At the r2SCAN meta-GGA level, Li$_3$PS$_4$ (#121) (lattice parameters set to Li$_3$PSe$_4$ values) shows an average nearest-neighbor distance of 2.284 Å and a ⟨d⟩ from the S site to its 4 NNs of 2.494 Å. According to r2SCAN meta-GGA, YAlN$_2$ (#156) (-1.5% biaxial strain parallel to (10-10), zero out-of-plane strain) has an average nearest-neighbor distance of 1.958 Å, a minimum distance from Y to its nearest neighbors of 2.131 Å and a maximum distance from Y to its first-shell neighbors of 2.317 Å.